Calculated properties

With r2SCAN+U, we obtain for gallium oxide (space group Immm) a density of 6.09 g/cm³. As measured, Ga2O3 (corundum, R-3c) has a density of 6.44 g/cm³ (calculated from unit cell).
Calculations on W2Si3O12 (space group Cccm) with DFT-PBEsol yield a density of 5.02 g/cm³ and an energy above competing phases of 48 meV/atom.